{"compound": "Zr4Co7Ge6", "space_group": "Im-3m, cubic", "method": "PBEsol+DMFT", "largest local d moment surviving at long times in the paramagnet [Bohr magnetons]": 0.180, "maximum instantaneous local moment of a d shell [Bohr magnetons]": 1.432}
{"compound": "CaMg2Rh", "space_group": "Pnma", "system": "(010) surface, 3.9 Å film", "method": "DFT-PBEsol", "γ_surf [J/m2]": 0.88}
{"compound": "diphosphorus trisulfide", "space_group": "Pmn2_1, orthorhombic", "system": "ultrathin sheet, 2 layers", "method": "r²SCAN+D3(BJ)", "cleavage energy Ecl [J/m2]": 0.22}
{"compound": "α-Ga2O3", "space_group": "R-3c", "expt.": "smallest direct gap 5.3 eV (α (corundum))", "method": "PBEsol+D3", "calculated direct gap Eg,dir [eV]": 2.956}